Computed values

Formula & Case & Theory & Remark & Result \\
\hline
clean Si(001)-2×1 & reaction SiH3CH3(g) → SiH3* + CH3* (dissociative adsorption; the two halves go to the two atoms of one dimer) at whichever two nearby dimer atoms give the lowest path (bare Si and bare Si), 2.36 nm² cell & transition-state theory on RPBE//r²SCAN+rVV10 & r2SCAN+rVV10 missed its lab check on barriers & decadic logarithm of the rate per available site in 1/s, from the gas phase over the barrier, at 1 Torr and 400 °C -9.3; decadic logarithm of the rate per available site in 1/s, from the gas phase over the barrier, at 1 Torr and 600 °C -6.7; decadic logarithm of the rate per available site in 1/s, from the gas phase over the barrier, at 1 Torr and 800 °C -5.1; decadic logarithm of the rate per available site in 1/s, from the gas phase over the barrier, at 1 Torr and 1000 °C -4.0 \\
α-cristobalite SiO$_2$(101) surface with a single-silanol density of 4.9 nm⁻² & reaction O-SiMe2(NMe2)* + N2O → O-SiMe(NMe2)(OMe)* + N2 (oxidant's insertion; following O-H* + SiMe2(NMe2)2 → O-SiMe2(NMe2)* + HNMe2; the grafted Si is bonded to one O of the surface), 1.63 nm² cell & transition-state theory on ωB97M-V//r²SCAN+rVV10 with a CCSD(T) cluster correction & not checked against measurements & decadic logarithm of the rate per available site in 1/s, from the gas phase over the barrier, at 1 Torr and 100 °C -30.6; decadic logarithm of the rate per available site in 1/s, from the gas phase over the barrier, at 1 Torr and 200 °C -23.5; decadic logarithm of the rate per available site in 1/s, from the gas phase over the barrier, at 1 Torr and 300 °C -18.9; decadic logarithm of the rate per available site in 1/s, from the gas phase over the barrier, at 1 Torr and 400 °C -15.6; common logarithm of the rate constant in s⁻¹ for the adsorbed reactant to cross the barrier at 100 °C -24.3; common logarithm of the rate constant in s⁻¹ for the adsorbed reactant to cross the barrier at 200 °C -16.6 \\